1. P_Si at a Si dangling-bond site backed by three O atoms near the SiO2/4H-SiC{0001} interface, in a-SiO2 4.6 Å from interface 1, the Si-face 4H-SiC(0001)/a-SiO2 interface: HSE06 (remark: one site in one model; this method missed its lab check) isotropic P-31 hyperfine coupling of the atom with the most spin (charge state +1) 2788.3 MHz
2. Si dangling bond (backed by two N and one O) with P in place of the Si near the interface of Si4O5N2 on Si(001), 4.1 Å deep in a-Si4O5N2, measured from interface 1: HSE06 (remark: one site in one model; this method missed its lab check) isotropic P-31 hyperfine coupling of the atom with the most spin (charge state -1) 266.4 MHz